Simulation summary

compound; space group; method; enthalpy of formation [eV atom⁻¹]
ScNb3WSe8; P63/mmc, #194; r2SCAN meta-GGA; -1.12